Calculated properties

An O atom (in CH5O3Si; bonded to H and O; accepting an H bond from O, donating an H bond to O) of the adsorbed product of the step O-SiH2Me* + O3 → O-SiHMe(OOOH)* (earlier: SiH3Me binds at O-H and loses H as H2) on α-cristobalite SiO₂(101) surface with 4.9 single silanol groups per nm² (θ = 0.61 nm⁻²) was studied in PBEsol ΔSCF on r²SCAN+rVV10 geometries (remark: not checked against measurements; the product may have lower forms; less sure, as electrons probably drifted into a level that the hole pulls down), where its core-level O 1s binding-energy shift (relative to O bonded to O in gaseous O3) equals -2.38 eV.
Within PBEsol ΔSCF on r²SCAN+rVV10 geometries, a Mg atom (bonded to 2 C, and to 4 W of the surface) of intact adsorbed MgCp2 on W(110) (clean surface) (θ = 0.88 nm⁻²) (remark: its lab check passed, but had no case like this; partly dissociated, with a bond stretched by over 18%; its calibration, in a metal, may not carry over) is found to have a core-level Mg 2p3/2 binding energy (from the Fermi level, calibrated to one measured line) of 49.69 eV.
Within r²SCAN, a Zn atom (bonded to 3 O and 1 H; to 4 O without the defect; 1.75 Å from the defect) at interstitial H (charge -1; as H on metal; nearest metals Zn at 1.7 Å, Zn at 1.7 Å, Zn at 1.7 Å, Zn at 3.3 Å and Zn at 3.4 Å) in In-Zn-O in the amorphous phase (In:Zn at. ratio 1:5) (remark: not checked against measurements; a learned potential made the glass; usually not the lowest form at this charge; without the cell's charged background, about 0.2 eV higher per unit of positive charge; with the core hole its sign may differ) is found to have an initial-state Zn 1s binding-energy shift (relative to its element's mean in the defect-free film) of 0.49 eV and an initial-state Zn 1s binding-energy shift (relative to the same atom without the defect) of 0.48 eV.
Within rev-vdW-DF2, AlH(N(CH₃)₂)2* on Al-terminated NiAl(100) (remark: this method missed its lab check) is found to have an adsorption energy (negative if bound) of -3.45 eV and a formation energy (against Al(s), CH4(g), NH3(g) and H2(g)) of 0.21 eV.
Within HSE06, the carbon–calcium complex (C_O–Ca_Hf) in monoclinic hafnium oxide (charge -1, spin 1/2, on the O site with 3 Hf at a mean 2.08 Å, about C1 symmetry, nucleus: Ca with 6 O at 2.20 to 2.41 Å, part of the defect, 2.93 Å from the atom with the most spin) (remark: the isotropic part lacks core polarization) is found to have an isotropic ⁴³Ca hyperfine coupling a of 0.76 MHz and an axial ⁴³Ca hyperfine coupling b (A∥ = a + 2b) of -0.07 MHz.
Within LAK on r²SCAN geometries, a Ga atom (neighbours O at 1.95, 1.96, 1.97, 2.11 and 2.13 Å; H at 1.61 Å; nearest metal Zn at 2.77 Å; 1.61 Å from the defect) at interstitial H (charge -1; as H on metal; nearest metals Ga at 1.6 Å, In at 2.6 Å, Ga at 2.7 Å, Zn at 2.7 Å and Ga at 2.8 Å) in a-InGaZnO (In:Ga:Zn = 2:1:1) (remark: such values missed their lab check; a learned potential made the glass; usually not the lowest form at this charge) is found to have a quadrupole coupling C_Q of ⁷¹Ga of -26.1 MHz and a field-gradient asymmetry η of 0.25.
The aluminum–calcium complex (Al_Ga–Ca_Ga) in GaN (gallium nitride) (charge +1, spin 1, about C1 symmetry, nucleus: Ga with 4 N at 1.92 to 1.96 Å, 4.05 Å from the atom with the most spin) was studied in HSE06, where its quadrupole coupling eQVzz/h of ⁶⁹Ga equals 21.0 MHz, its field-gradient asymmetry η equals 0.43, its net spin on the atom (in its Voronoi cell) equals -0.008 electrons, its net s spin on the atom (in its PAW sphere) equals -0.006 electrons, its net p spin on the atom (in its PAW sphere) equals -0.011 electrons and its net d spin on the atom (in its PAW sphere) equals 0.008 electrons.
Within ωB97X-D3(BJ), the gas-phase oxidative addition Ir(EtCp)(CO) + HCl → IrH(EtCp)Cl(CO) is found to have a Hirshfeld charge on the Ir in the product of 0.15 e.
Within RPBE + harmonic transition-state theory on rescaled r²SCAN geometries and vibrations, Hᵢ diffusion in Ta (tantalum) (space group P4₂/mnm) (excluding tunneling effects, slowest principal axis of D, little anisotropy) (remark: the same calculation in r2SCAN missed its lab check on activation energies) is found to have a log10 of the diffusivity in m²/s (100 °C) of -12.5, a log10 of the diffusivity in m²/s (400 °C) of -9.6, a log10 of the diffusivity in m²/s (800 °C) of -8.4, an activation energy of diffusion (Arrhenius slope at 400 °C) of 0.46 eV and a log10 of the diffusion prefactor D0 in m²/s (400 °C) of -6.2.
O vacancy in the vicinity of the a-SiO₂/a-Y₂O₃ interface (d = 5.3 Å from interface 1 into a-Y₂O₃, local coordination 3 × Y) was studied in HISS (remark: one site in one model; shallow levels aren't counted; a lower structure may be missing), where its stable charge with the Fermi level at the VBM of amorphous Y2O3 equals 2 e and its stable charge with the Fermi level at the CBM of amorphous Y2O3 equals 0.00 e.
An O atom (of a hydroxyl; neighbours In at 2.12 Å (which has 6 O), In at 2.17 Å (6 O), In at 2.34 Å (6 O); H at 0.998 Å; 1.0 Å from the defect) at interstitial H (charge +1; as a hydroxyl; nearest metals In at 2.4 Å, In at 2.4 Å, In at 2.7 Å, Ga at 2.7 Å and Ga at 2.9 Å) in In-Ga-O in the amorphous phase (In:Ga at. ratio 2:1) was studied in LAK ΔSCF on r²SCAN geometries (remark: a learned potential made the glass; without the cell's charged background, about 0.2 eV higher per unit of positive charge), where its core-level O 1s binding-energy shift (relative to its element's mean in the defect-free film) equals 1.54 eV.
Substitutional tellurium on the oxygen site (Te_O) in bixbyite indium oxide (space group Ia3̄) (total magnetization (μB): 0 for q = +2, 1 for q = +1) was studied in r²SCAN (remark: one charge is never the lowest (negative U); from an extrapolated curve; such values missed their lab check), where its relaxation energy (charge +1, from the geometry of charge +2) equals 0.92 eV and its Huang Rhys factor (charge +1, from the geometry of charge +2) equals 39.
an O vacancy with added H and OH near the interface of SiO2 on Si(001) (model 2) (at a depth of 0.8 Å in the Si from interface 1) was studied in r²SCAN (remark: one site in one model; shallow levels aren't counted; a lower structure may be missing), where its stable charge across the gap of Si equals 0.00 e.
The beryllium–zinc complex (Be_Al–Zn_Al) in AlN (aluminum nitride) (charge -1, spin 1/2, about Cs symmetry, nucleus: Al with 4 N at 1.87 to 1.90 Å, 1.9 Å from the atom with the most spin, mean of 2 alike) was studied in PBEsol on HSE06 geometries, where its quadrupole coupling eQVzz/h of ²⁷Al equals 3.61 MHz and its net spin on the atom (in its Voronoi cell) equals 0.001 electrons.
Within r²SCAN, BAs (space group F-43m) (in shear on (110) along [1-10], other stresses relaxed) is found to have a strain energy (at 42% shear strain) of 654.2 meV/atom, a strain energy (at 45.5% shear strain) of 738.8 meV/atom and a strain energy (at 49% shear strain) of 822.8 meV/atom.
the reaction Cu(CF3C(O)CC(CF3)O)(vtms)* → Cu(vtms)* + CF3C(O)CC(CF3)O* on Al/Cu-terminated θ-CuAl2(101) (vtms: vinyltrimethylsilane, SiC5H12) was studied in harmonic transition-state theory on r²SCAN+rVV10//rev-vdW-DF2 (remark: the same calculation in rev-vdW-DF2 missed its lab check on barriers; a bond is so stretched that an adsorbate may be little more than its pieces; the saddle has no imaginary mode on a rigid slab), where its log10 of the forward rate constant in s⁻¹ (200 °C) equals 12.2, its log10 of the forward rate constant in s⁻¹ (300 °C) equals 12.1 and its log10 of the forward rate constant in s⁻¹ (400 °C) equals 12.1.
Within HSE06 ΔSCF on r²SCAN geometries, a Ga atom (with a share of the trapped electrons; neighbours O at 1.89, 1.92 and 2.08 Å; nearest metal Ga at 2.54 Å; 1.28 Å from the defect) at an O vacancy with one H 2.9 Å away (charge -1; as H on metal; the missing O was bonded to 3 Ga; the metals nearest to the vacant site are Ga at 1.3 Å, Ga at 1.6 Å, Ga at 2.6 Å, Ga at 3.5 Å and Ga at 3.5 Å) in Ga₂O₃ in the amorphous state (remark: not checked against measurements; a learned potential made the glass; metals trap two of the electrons; without the cell's charged background, about 0.2 eV higher per unit of positive charge) is found to have a core-level Ga 2p binding-energy shift (relative to its element's mean in the defect-free film) of -0.42 eV.
Within r²SCAN on HSE06 geometries, the magnesium–titanium complex (Mg_Si–Ti_Si) in 4H-silicon carbide (4H polytype, charge -1, spin 1/2, on the quasi-cubic site of Si and the quasi-cubic site of Si, about C1 symmetry, nucleus: C with 4 Si at 1.88 to 1.90 Å, 2.86 Å from the atom with the most spin) is found to have a net spin on the atom (in its Voronoi cell) of 0.064 electrons.
Within r²SCAN, an O atom (bonded to 1 In and 2 Ga; to 3 Ga without the defect; 2.69 Å from the defect) at an O vacancy holding one H (charge -1; as H on metal; the missing O was bonded to 1 In and 2 Ga; nearest metals In at 1.9 Å, Ga at 2.0 Å, Ga at 2.8 Å, Ga at 3.5 Å and Ga at 3.6 Å) in In-Ga-O in the amorphous phase (In:Ga at. ratio 1:5) (remark: not checked against measurements; a learned potential made the glass; it may ionize in a larger cell; metals trap two of the electrons, and in HSE06 such forms are almost never as stable as charge +1; without the cell's charged background, about 0.2 eV higher per unit of positive charge; with the core hole its sign may differ) is found to have an initial-state O 1s binding-energy shift (relative to its element's mean in the defect-free film) of -0.38 eV and an initial-state O 1s binding-energy shift (relative to the same atom without the defect) of -0.78 eV.
Within HSE06, substitutional cobalt on the boron site (Co_B) in zinc-blende boron nitride (total magnetization (μB): 1 for q = +1, 2 for q = 0) is found to have a mass-weighted displacement ΔQ between the charge states (+1/0) of 0.76 amu^½ Å and a largest displacement of an atom between the charge states (+1/0) of 0.09 Å.
A C atom (bonded to 3 H and N; C-N 1.50 Å; one of 3 alike) of intact adsorbed Hf(NEtMe)4 on clean β-Si₃N₄(0001) surface (θ = 0.67 nm⁻²) was studied in r²SCAN+rVV10 (remark: the surface is metastable, as it has a lower form; partly dissociated, with a bond stretched by over 18%), where its shortest bond length C-H equals 1.08 Å, its longest bond length C-H equals 1.09 Å and its height above the adsorbate-free surface's top heavy atom equals 2.3 Å.
the reaction H2O* + O* → 2 OH* on Si-terminated TaSi2(10-12) precovered with 11.8 O per nm² (supercell area of 1.53 nm²) was studied in harmonic transition-state theory on optB88-vdW//rev-vdW-DF2 (remark: the same calculation in rev-vdW-DF2 missed its lab check on clean surfaces' barriers; the surface itself rearranges; the layer rearranges into a lower form than its reference; the layer has a lower arrangement that the search missed; the barrier may be too low, as DFT didn't follow the whole path), where its log10 of the forward rate constant in s⁻¹ (200 °C, per site at unit coverages) equals 8.9, its log10 of the forward rate constant in s⁻¹ (300 °C, per site at unit coverages) equals 9.6, its log10 of the forward rate constant in s⁻¹ (400 °C, per site at unit coverages) equals 10.0 and its log10 of the backward rate constant in s⁻¹ (300 °C, per site at unit coverages) equals -10.1.
Within PBEsol ΔSCF on r²SCAN+rVV10 geometries, a C atom (bonded to 3 H and N; one of 4 alike) of intact adsorbed SiH2(NMe2)2 on 0.25 ML O(fcc)/Ir(111)-(2×2) (θ = 0.98 nm⁻²) (remark: not checked against measurements; at best metastable, as a reacted form is lower) is found to have a core-level C 1s binding-energy shift (relative to C bonded to 3 H and N in gaseous SiH2(NMe2)2, after adding the adsorbate-free surface's work function) of -0.30 eV.
the aqueous cleavage of the Sc-N bond of Sc(OH)F(H2O)-NHSc(OH)2(H2O) (a cluster model of ScN) by OH⁻ (3 further explicit waters, etchant at 1 mol/L, hydrolysis) was studied in ωB97M-V/SMD//B3LYP-D4 (remark: this method missed its lab check; the metal has fewer neighbors than in many solids, so may react far more easily than its film; the metal may hold too few waters; ωB97M-V's barriers on metals are below measured ones; forms with a further bridge, which can be much lower, were left out), where its Gibbs energy barrier at 25 °C (largest rise from the reactants or any minimum reached first) equals 43.3 kJ/mol and its log10 of the Eyring rate per bond in s⁻¹ (25 °C, 1 mol/L of etchant) equals 5.2.